Calculated properties

Crystal & Symmetry & System & Functional & Remark & Result \\
\hline
reaction Co(tmeda)Cl2* → Co(CH3N(CH3)CH2CHN(CH3)CH3)Cl2* + H* on Si-terminated CoSi2(111) precovered with 8.1 Cl per nm² & - & 1.49 nm² cell, tmeda: tetramethylethylenediamine & RPBE//rev-vdW-DF2 & the barrier may be far too high, as the path may not begin at the reactant's lowest pose; the surface itself rearranges; the clean surface was searched harder than the layer; it binds differently on the clean surface; the clean surface's value is doubtful & ΔE$_{TS}$ relative to the clean surface (gas-phase reference for both) 2.46 eV \\
reaction H2* + F* → HF* + H* on Si-terminated ZrSi2(021) (axes c < a < b) & - & - & harmonic transition-state theory on r²SCAN+rVV10//rev-vdW-DF2 & the same calculation in rev-vdW-DF2 missed its lab check on barriers & log10 of the forward rate constant in site⁻¹ s⁻¹ at 200 °C and unit coverages 0.4; log10 of the forward rate constant in site⁻¹ s⁻¹ at 300 °C and unit coverages 2.6; log10 of the forward rate constant in site⁻¹ s⁻¹ at 400 °C and unit coverages 4.1; 300 °C reverse rate constant per site at unit coverages, log10(k/s⁻¹) 7.8 \\
monoclinic HfO2 & P21/c & Ba on Hf's site next to interstitial Li, in its lowest form at each charge & DD-r²SCAN & not checked against measurements & ΔV$_{rel}$ (q = -1, E$_{F}$ = E$_{V}$) 26.7 Å3; relaxation volume in charge state -1 with the Fermi level at the conduction band minimum 25.5 Å3; ∂E^f/∂ε$_{biax}$, (001) plane, tensile ε > 0, q = -1, E$_{F}$ = VBM -401 meV/%; formation energy strain slope, uniaxial tension ∥ [100], q = -1, E$_{F}$ − E$_{VBM}$ = 0 -198 meV/% \\
V_O near the HfO$_{2}$/GaAs(001) interface (Ga-terminated GaAs) & - & 4.4 Å into the amorphous HfO2 from interface 2, the lower cation-terminated (001) face of GaAs against HfO2, at a site bonded to 3 Hf & HSE06 & one site in one model; one charge is only metastable; a lower structure may be missing; this method missed its lab check & Fermi level position above the GaAs VBM where the stable charge state changes between +2 and +1 1.58 eV; depth of the (+2/+1) level below the GaAs conduction band minimum -0.33 eV; Fermi level above the amorphous HfO$_{2}$ VBM at which charge states +2 and +1 have equal formation energy 3.75 eV; energy from the +2/+1 transition level up to the amorphous HfO$_{2}$ CBM 1.81 eV \\
amorphous In-Zn oxide (In:Zn = 2:1) & - & 96 O atoms, defect-free, quenched sample 7 & r2SCAN & not checked against measurements; a learned potential made the glass & average initial-state O 1s binding energy shift of the 5 atoms bonded to 2 In and 1 Zn, relative to the average over all O atoms -0.02 eV; average initial-state O 1s binding energy shift of the 26 atoms bonded to 2 In and 2 Zn, relative to the average over all O atoms 0.04 eV; O 1s XPS binding energy shift from the all-O average (initial-state approximation, mean of the 13 sites coordinated to 3 In) -0.19 eV; average initial-state O 1s binding energy shift of the 29 atoms bonded to 3 In and 1 Zn, relative to the average over all O atoms -0.02 eV; O 1s XPS binding energy shift from the all-O average (initial-state approximation, mean of the 16 sites coordinated to 4 In) 0.15 eV; average initial-state O 1s binding energy shift of the 5 atoms bonded to 1 In and 3 Zn, relative to the average over all O atoms 0.01 eV \\
adsorbate-free Ta(110) surface & - & ordered monolayer of the thiol C11H22S (R-SH → RS* + ½ H2, R = undec-10-enyl) & BEEF-vdW on rev-vdW-DF2 geometries & this kind of calculation missed its lab check & most favourable monolayer density in terms of energy per molecule (of 3.72, 4.35 and 5.21) 3.72 molecules/nm² \\
titanium monocarbide & No. 225 & I hopping between interstitial positions, stable configuration: substitutional I on the C sublattice plus the ejected C atom & r²SCAN+rVV10 on rescaled r²SCAN geometries & not checked against measurements; the small cell strains the interstitial, raising its energy; the small cell strains the saddle, raising its energy; a lower path may have been missed & classical energy barrier to three-dimensional migration (no ZPE) 5.91 eV; ZPE-corrected 3D migration barrier (ZPE from r2SCAN) 5.90 eV \\
bare ruthenium (0001) substrate & - & band of the bend of SiH bonded to three Ru (mixed with the antisymmetric stretch of H bonded to Ru and Si; the 2nd highest in wavenumber of 3 such; one mode per cell) at the reacting site before the step Cl* + SiH3* → SiH3Cl (earlier: SiH3Cl dissociates at its bond to Cl), cell covering 1.0 square nanometres & PBEsol & such values missed their lab check in r2SCAN+rVV10 & ω$_{harm}$ 551 1/cm \\
m-zirconium dioxide & - & Pd$_{\mathrm{Zr}}$, charge -1, spin 1/2, about C1 symmetry, nucleus: O with 3 Zr at 2.09 to 2.20 Å and 1 Pd at 2.25 Å, 2.25 Å from the atom with the most spin & PBEsol on HSE06 geometries & - & isotropic hyperfine interaction with the oxygen-17 nucleus -67.8 MHz; A$_{dip}$(¹⁷O) (A∥ = A$_{iso}$ + 2A_dip) -16.4 MHz; quadrupolar coupling constant χ of oxygen-17 -2.54 MHz; atomic spin population (Voronoi partitioning) 0.113 electrons \\
hydroxylated α-Al$_{2}$O$_{3}$(0001) (15.3 bridging OH/nm²) & - & C atom (in C4H12N2Sb; bonded to 3 H and N; one of 4 alike) of the adsorbed product of the step O-H* + Sb(NMe2)3 → O-Sb(NMe2)2* + HNMe2, adsorption density 0.73 nm⁻² & r²SCAN ΔSCF on r²SCAN+rVV10 geometries & not checked against measurements; the product may have lower forms & initial-state part of the C 1s shift (relative to C bonded to 3 H and N in gaseous Sb(NMe2)3) -0.01 eV \\
bare C54-TiSi2(001) & - & C atom (in C6O5W; bonded to W, and to 2 Si and 2 Ti of the surface) of reacted W(CO)6 (split into C6O5W (on Si and Ti) and O (on Si and Ti)), coverage 0.64 per nm² & PBEsol ΔSCF on r²SCAN+rVV10 geometries & its lab check passed, but had no case like this; the thin slab distorts; the surface is metastable, as it has a lower form; other products may be lower & C 1s core-level binding energy relative to E$_{F}$ (calibrated against one experimental peak) 283.08 eV \\
antipolar orthorhombic (Pbca) ZrO2 with La on 6.25% of the cation sites and compensating vacancies on 1.56% of the O sites & - & clamped to the polar phase's (001) plane at -2% biaxial strain, in its own lowest orientation, one quasi-random Zr30La2O63 cell & LDA & not checked against measurements & shortest pseudocubic lattice parameter 4.941 Å; b$_{pc}$ (a$_{pc}$ ≤ b$_{pc}$ ≤ c$_{pc}$) 5.134 Å; longest pseudocubic axis 5.247 Å \\
4H-silicon carbide & - & vanadium incorporated on the Si sublattice adjacent to a H interstitial defect, hexagonal Si site, spin moment 2 μB in charge state 0 and 1 μB in charge state -1, metastable in charge state 0 & r2SCAN & a lower electronic state was found; such values missed their lab check & Franck–Condon relaxation energy in charge state 0 after a vertical transition from charge state -1 1.34 eV \\
HI adsorbed on Mo(110) with a precoverage of 2.7 CH$_{2}$CHCH$_{2}$ nm⁻² & - & 1.12 nm² of surface per periodic cell & RPBE//rev-vdW-DF2 & the same calculation in rev-vdW-DF2 missed its lab check on clean surfaces & E$_{ads}$ (negative if bound) -0.06 eV \\
a 3-atom Mg cluster on bare Ge(100), with buckled dimers (p(2×2)) & - & lowest form found, unreacted with the surface & r²SCAN+rVV10 & this method missed its lab check; may include a change of the surface itself; a much lower form may have been missed; the heaped form may be barely stable, or a saddle; the flat form isn't level & E$_{b}$ = [n E$_{adatom}$/slab − E$_{cluster}$/slab − (n − 1) E$_{slab}$]/n 0.08 eV; dissociation energy for loss of one atom as an isolated adatom 0.16 eV; E$_{form}$ per atom (vs. bulk metal) -0.20 eV; E$_{b}$ = (E$_{slab}$ + n E$_{atom}$ − E$_{cluster}$/slab)/n 2.01 eV \\
reaction CN* → C* + N* on Al/Co-terminated CoAl(110) precovered with 4.4 N per nm² & - & 0.91 nm² of surface per periodic cell & r²SCAN+rVV10//rev-vdW-DF2 & the same calculation in rev-vdW-DF2 missed its lab check on clean surfaces' barriers; the surface itself rearranges; the energy of spin polarization is rev-vdW-DF2's; the slab's lower magnetic state isn't used & transition-state energy relative to the adsorbed reactant 2.50 eV; ΔE$_{TS}$ relative to the clean surface (gas-phase reference for both) 0.67 eV \\
β-Ga$_{2}$O$_{3}$ film (C2/m phase, (100) orientation, free-standing, 6 cation layers) & - & (hkl) relative to a 12.2 Å × 3.0 Å × 5.8 Å cell, 2 × 1 in-plane supercell, adsorbate-free, 1 Al on Ga sites per 35 Å² cell, dopants in the slab's central layers & one-shot HSE06 on r²SCAN+rVV10 orbitals and geometries & not checked against measurements & solution energy (taking up corundum and giving off β-Ga2O3) 0.055 eV per Al \\
zirconium orthosilicate & No. 141 & La$_{\mathrm{Zr}}$-H$_{\mathrm{i}}$, charge 0, atom: O with 1 Si at 1.60 Å, 1 Zr at 2.17 Å and 1 La at 2.30 Å, 2.3 Å from the defect & r²SCAN ΔSCF & such values missed their lab check & O 1s core-level shift (CLS) referenced to the ideal bulk crystal -0.39 eV; O 1s BE shift due to initial-state effects, relative to the perfect lattice -0.48 eV; final-state term of the O 1s CLS (referenced to the defect-free bulk) 0.09 eV \\
gas-phase dissociative ionization e⁻ + SbMe2(NEtMe) → SbMe2 + NEtMe⁺ (rearranged) + 2 e⁻ & - & - & r²SCAN-D4//ωB97X-D3(BJ) & not checked against measurements & E$_{th}$ (thermochemical, 0 K) 7.32 eV \\
tantalum mononitride & No. 187 & Ge dissolved, Δμ$_{i}$ ≤ 0 and vacancy E$_{f}$ ≥ 0 as the only bounds on the rich limits, no limits from other compounds & RPBE on r²SCAN geometries & the same calculation in r2SCAN missed its lab check; may not be converged with the cell's size; this route is in doubt & equilibrium activation energy Q for diffusion via N vacancies in the Ta-rich limit, measured from its lowest-energy site 6.04 eV; N-rich equilibrium activation enthalpy of diffusion via V_N, with its most stable site as the zero of energy 11.71 eV \\
amorphous InGaZnO4 & - & reaction Zn-O + CH3OH → Zn-OCH3 + H-O of one molecule with one Zn-O bond, at one 1.97 Å bond picked for a low transition state, with the attacked Zn bonded to 4 O, and the leaving O to 2 Zn and 2 In at angles of 84°, 113° and 166° to the bond & transition-state theory on r²SCAN+rVV10 & not checked against measurements; a learned potential made the glass; other bonds change too; may be several orders of magnitude too high; the search is unsure in glasses with a metal; the highest of 2 saddles; includes the molecule's move from another atom, where it may react more easily; rough, as the saddle's unstable mode wasn't resolved; a higher saddle may lie on the way; no tunnelling or back reaction & intrinsic rate constant at 25 °C with the molecule in place at the bond (log10 of the value in s⁻¹) 11.9 \\
fluorinated wurtzite ZnO(10$\bar{1}$0) (F coverage 11.9 nm⁻²) & - & F atom (bonded to 2 Zn of the surface) of reacted XeF2 (split into FXe (on O) and F (on Zn)), adsorption density 0.75 nm⁻² & r²SCAN on r²SCAN+rVV10 geometries & the surface is metastable, as it has a lower form; other products may be lower & initial-state Bader charge of F (no core hole) -0.80 e; q$_{Bader}$(F) with the core hole (hole charge included) -0.07 e; number of electrons gained by the adsorbate on core-hole formation from Bader analysis, which overestimates the charge transfer 0.19 \\
CH on Se's site in free-standing monolayer GaSe & - & - & dielectric-dependent range-separated hybrid r²SCAN & such values missed their lab check & trap level E$_{t}$ − E$_{v}$ (0/+1) 0.66 eV; trap depth E$_{c}$ − E$_{t}$ (0/+1) 3.08 eV; vacuum-referenced (+1/0) charge transition level -6.13 eV; trap level E$_{t}$ − E$_{v}$ (-1/0) 1.16 eV; trap depth E$_{c}$ − E$_{t}$ (-1/0) 2.58 eV; vacuum-referenced (0/-1) charge transition level -5.63 eV \\
iridium dioxide & No. 136 & Pt$_{\mathrm{Ir}}$ & PBEsol on r²SCAN geometries & not checked against measurements & heat of solution of platinum (references: bulk Pt and bulk Ir) 1.07 eV \\